First-principles data

## CuAlSn (F-43m)
DFT-HSE06 results
E_f: -0.04 eV/atom

## Pb2SiGe2C (P3m1)
DFT-HSE06 results
near-Fermi-level density of states (DOS, window half-width ≈ 0.4 eV): 0.159 states/eV per atom
Hill-averaged shear modulus G_H: 34.07 GPa
modulus of elasticity (Hill average): 86.58 GPa
C11: 113.7 GPa
C12: 43.89 GPa
C13: 32.10 GPa

## Sn2Cd2SSe3 (R3m)
DFT-r2SCAN results
atomic volume: 24.4 Å³ per atom

## Pb2MgSnTe4 (R3m), -2% biaxial strain in the (11-20) plane
DFT-HSE06 results
strain perpendicular to the (11-20) plane: 1.668 %